Task: estimate the r2SCAN+rVV10 result for Ca(H2SO4)2(HSO4)2 (space group P-1, triclinic).
Answer: field gradient Vzz (Ca) 1.81 ×10²¹ V/m², field gradient's asymmetry (Ca) 0.03, quadrupole coupling size (Ca) 1.79 MHz and highest NQR line (Ca) 0.382 MHz